DFT results

At the r2SCAN+rVV10 level, a-SiN0.667 (2.604 g/cm3) (remark: a learned potential made the glass) shows a Young's modulus of elasticity of 180 GPa, an average CN of 3.58, a bond length (mean) of 1.958 Å, an energy of formation ΔEf of -0.618 eV per atom and a P of -3.0 GPa.
At the r2SCAN+rVV10 level, a-Si0.224B0.776:H (33 at.% H, 1.622 g/cm3) (remark: a learned potential made the glass) shows a Young's modulus of elasticity of 62.9 GPa, an average CN of 5.54, a bond length (mean) of 1.876 Å, an energy of formation ΔEf of 0.0816 eV per atom and a P of -0.36 GPa.
According to r2SCAN+rVV10, a-Si0.729B0.212C0.059:H (15 at.% H, 2.402 g/cm3) (remark: a learned potential made the glass) has a Young's modulus of elasticity of 128 GPa, an average CN of 4.29, a bond length (mean) of 2.166 Å, an energy of formation ΔEf of 0.267 eV per atom and a P of 3.5 GPa.
At the r2SCAN+rVV10 level, a-C:H (28 at.% H, 2.753 g/cm3) (remark: a learned potential made the glass) shows a Young's modulus of elasticity of 527 GPa, an average CN of 3.71, a bond length (mean) of 1.502 Å, an energy of formation ΔEf of 0.372 eV per atom and a P of 26 GPa.
At the r2SCAN+rVV10 level, amorphous B43Si27H16C14 at 1.991 g/cm³ (remark: a learned potential made the glass) shows a Young's modulus of elasticity of 114 GPa, an average CN of 4.65, a bond length (mean) of 1.914 Å, an energy of formation ΔEf of 0.246 eV per atom and a P of -2.7 GPa.
At the r2SCAN+rVV10 level, amorphous B49H30N21 at 2.651 g/cm³ (remark: a learned potential made the glass) shows a Young's modulus of elasticity of 434 GPa, an average CN of 4.74, a bond length (mean) of 1.639 Å, an energy of formation ΔEf of -0.192 eV per atom and a P of 30 GPa.
According to r2SCAN+rVV10, a-SiC0.299 (2.181 g/cm3) (remark: a learned potential made the glass) has a Young's modulus of elasticity of 114 GPa, a bond length (mean) of 2.181 Å, an energy of formation ΔEf of 0.326 eV per atom and a P of -5.5 GPa.
At the r2SCAN+rVV10 level, a-Si0.439C0.561:H (34 at.% H, 2.039 g/cm3) (remark: a learned potential made the glass) shows a Young's modulus of elasticity of 130 GPa, a bond length (mean) of 1.890 Å, an energy of formation ΔEf of 0.00129 eV per atom and a P of -2.4 GPa.